Simulation summary

Compound  Symmetry  System  Theory  Computed minimum direct band gap [eV]
GaAl2P2As  I-4m2  uniaxial [110] strain of +1.5%  M08-HX  4.564
Rb2ZnCl4  I4/mmm  -  HSE06  5.058